Simulation summary

Task: estimate the r2SCAN result for orthorhombic Ge3Hf2Ru2Si (Amm2, no. 38) (keeping the Hf2Ni2SiGe3 lattice).
Answer: nearest-neighbor distance averaged over all atoms 2.408 Å and average Ru-site bond length (5 nearest neighbors) 2.357 Å

Q: What does r2SCAN give for Pt3HgIn2 (P4/mmm) (+4.5% biaxial strain in the (001) plane, other dimensions held)?
A: The nearest-neighbor distance averaged over all atoms is 2.896 Å, the smallest first-neighbour distance of platinum is 2.838 Å and the distance from platinum to the furthest atom in its first coordination sphere is 3.200 Å.

Task: estimate the r2SCAN result for tetragonal CaHf2O6Sr (P4/mmm, no. 123) (keeping the SrPbHf2O6 lattice).
Answer: nearest-neighbor distance averaged over all atoms 2.220 Å and average Ca-site bond length (12 nearest neighbors) 2.892 Å

Task: estimate the r2SCAN result for orthorhombic CaInSn4 (Immm, no. 71) (keeping the SrInSn4 lattice).
Answer: nearest-neighbor distance averaged over all atoms 3.136 Å and average Ca-site bond length (14 nearest neighbors) 3.674 Å

Task: estimate the r2SCAN result for orthorhombic Ga2O4Ta (Imma, no. 74) (keeping the VGa2O4 lattice).
Answer: nearest-neighbor distance averaged over all atoms 1.929 Å and average Ta-site bond length (6 nearest neighbors) 2.135 Å

Q: What does r2SCAN give for hexagonal In2Pd6SbSn (P-6m2, no. 187) (keeping the Ni6In2SnSb lattice)?
A: The nearest-neighbor distance averaged over all atoms is 2.483 Å and the average Pd-site bond length (11 nearest neighbors) is 2.671 Å.

Task: estimate the r2SCAN result for orthorhombic CoNiSi4 (Pmmn, no. 59) (biaxially strained by +3% in the (100) plane, cell otherwise fixed).
Answer: nearest-neighbor distance averaged over all atoms 2.335 Å, smallest first-neighbour distance of cobalt 2.328 Å and distance from cobalt to the furthest atom in its first coordination sphere 2.358 Å

Task: estimate the r2SCAN result for rhombohedral AlGa2LuNi4 (R-3m, no. 166) (biaxially strained by +1% in the (10-10) plane, cell otherwise fixed).
Answer: nearest-neighbor distance averaged over all atoms 2.431 Å, smallest first-neighbour distance of gallium 2.385 Å and distance from gallium to the furthest atom in its first coordination sphere 3.154 Å